{"formula": "low-cristobalite SiO2(101) (single-silanol coverage: 4.9 nm⁻²)", "case": "band of the Si-O stretch of O bonded to Hf and Si (mixed with the bend of OH bonded to Si; the higher in wavenumber of 2 such; one mode per cell) at the reacting site after the step Hf-O-H* + SiH(NMe2)3 → Hf-O-SiH(NMe2)2* + HNMe2 (earlier: HfCl4 binds at O-H and loses Cl as HCl, then H2O replaces the grafted group's Cl with OH, releasing HCl (three times)), simulation cell of 1.6 nm²", "xc": "rev-vdW-DF2", "remark": "not checked against measurements; the product may have lower forms", "infrared intensity (per cell, field normal to the surface) [km/mol]": 130}
{"formula": "(0001) surface of β-Si3N4 bearing 6.0 NH2 and 6.0 NH per square nanometer", "case": "band of the scissor of NH2 bonded to Si (7 modes per cell) at the reacting site before the step N-H* + MoCl5 → N-MoCl4* + HCl, simulation cell of 1.5 nm²", "xc": "DFT (PBEsol)", "remark": "not checked against measurements; rough, from few k-points", "infrared intensity (per cell, summed over both in-plane directions) [km/mol]": 52}